Calculated properties

rhombohedral Ba2AlTaO6 (R-3m), 600 K | r2SCAN | a-axis lattice thermal conductivity: 2.5 W/(m K) | κL,b: 2.5 W/(m K) | κL,c: 3.1 W/(m K)
Cs2CuNbSe4 (Fddd), at 300 K | r²SCAN+rVV10 | lattice thermal conductivity κL: 0.85 W/(m K) | isotopically pure lattice thermal conductivity: 0.85 W/(m K) | lattice thermal conductivity at a grain size of 100 nm: 0.72 W/(m K) | phononic thermal diffusivity: 0.71 mm²/s | CV: 1.20 MJ/(m³ K) | heat-capacity-weighted anharmonic phonon linewidth as a percentage of frequency: 3.7
Bi3InSn2Se8 (C2/m), at 300 K | r²SCAN+rVV10 | lattice thermal conductivity κL: 1.0 W/(m K) | isotopically pure lattice thermal conductivity: 1.0 W/(m K) | lattice thermal conductivity at a grain size of 100 nm: 0.82 W/(m K) | phononic thermal diffusivity: 0.70 mm²/s | CV: 1.43 MJ/(m³ K) | heat-capacity-weighted anharmonic phonon linewidth as a percentage of frequency: 4.3
triclinic Ho2CuGe4O12 (P-1), 600 K | r2SCAN | lattice thermal conductivity κL: 2.2 W/(m K) | isotopically pure lattice thermal conductivity: 2.2 W/(m K) | lattice thermal conductivity at a grain size of 100 nm: 1.9 W/(m K) | phononic thermal diffusivity: 0.75 mm²/s | CV: 2.88 MJ/(m³ K) | heat-capacity-weighted anharmonic phonon linewidth as a percentage of frequency: 4.6